Compound	Space group	Method	Remark	E_mix (ref. LiAg2Ga and LiAg2Zn, both Fm-3m) [meV atom⁻¹]
Li2Ag4ZnGa	P4/mmm, No. 123	SevenNet-0 (machine-learned potential)	-	-4.939
Li4Ag8Zn3Ga	Pm-3m, No. 221	DFT (PBE)	doubtful: it includes the strain energy of another functional's geometry	-0.646